Compound  Symmetry  Case  Functional  Donor CTL below the CB minimum [eV]  EA − EV [eV]  Trap depth of the deepest defect level, relative to the nearest band edge [eV]
Ga3Sr3SbSi2O14  P321  Li_i  r2SCAN, against HSE06's band edges  0.84  4.87  0.84